Formula; Space group; Case; Functional; Remark; Gallium-69 contact hyperfine constant [MHz]; ⁶⁹Ga anisotropic hyperfine parameter b (A∥ = a + 2b) [MHz]
wurtzite GaN; P63mc; Mn on Ga's site next to a vacancy of Ga, charge -2, spin 3/2, about Cs symmetry, nucleus: Ga with 4 N at 1.92 to 1.96 Å, 3.17 Å from the atom with the most spin, mean of 2 alike; PBEsol on HSE06 geometries; "may be spin-contaminated; the isotropic part lacks core polarization"; 53.5; 3.08